According to DFT-r2SCAN, AgScS₂ in C2/m has an E_hull of 0.0 meV atom⁻¹, a cohesive energy per atom of 4.63 eV atom⁻¹ and a crystal density of 4.26 g/cc.